HSE06 predicts that monoclinic SmTbY<sub>2</sub>N<sub>4</sub> (#10) (remark: 4f levels left out) has a calculated smallest valence-to-conduction band separation at the same k-point of 0.88 eV.
HSE06 gives K3SiF7 (P4/mbm) a calculated smallest valence-to-conduction band separation at the same k-point of 8.43 eV and a calculated energy gap including spin-orbit interaction of 8.41 eV.
HSE06 predicts that rhombohedral magnesium sulfide (#160) has a calculated smallest valence-to-conduction band separation at the same k-point of 4.53 eV and a calculated energy gap including spin-orbit interaction of 4.51 eV.
r2SCAN+rVV10 gives C14H14CdN4S2 (P21/c) a calculated smallest valence-to-conduction band separation at the same k-point of 3.89 eV.
HSE06 predicts that rhombohedral CeZr<sub>2</sub>N<sub>4</sub> (#166) has a calculated smallest valence-to-conduction band separation at the same k-point of 2.25 eV and a calculated energy gap including spin-orbit interaction of 2.15 eV.
HSE06 gives matlockite-type CaIF a calculated smallest valence-to-conduction band separation at the same k-point of 5.36 eV, a calculated energy gap including spin-orbit interaction of 5.00 eV and a calculated direct gap E<sub>g</sub>,dir with spin-orbit coupling included of 5.00 eV.
HSE06 gives monoclinic hafnium tetrabromide (#13) a calculated smallest valence-to-conduction band separation at the same k-point of 4.22 eV, a calculated energy gap including spin-orbit interaction of 4.06 eV and a calculated direct gap E<sub>g</sub>,dir with spin-orbit coupling included of 4.15 eV.
HSE06 predicts that monoclinic C<sub>12</sub>H<sub>8</sub>CoN<sub>2</sub>O<sub>6</sub> (#15) has a calculated smallest valence-to-conduction band separation at the same k-point of 2.57 eV.